Simulation summary

* ZrNi2Cu3 (P6/mmm): PBEsol lowest optical phonon at the zone centre (negative if imaginary) 41.77 cm⁻¹, resistivity from phonons at 300 K (in the basal plane) 22.56 μΩ cm, resistivity from phonons at 300 K (along c) 8.821 μΩ cm, electron-phonon coupling constant λ 0.240, electrons' mean free path at 300 K 9.038 nm
* zinc-blende aluminum nitride: HSE06 calculated band gap 4.58 eV; vs measured: band gap = 5.34 eV (zincblende)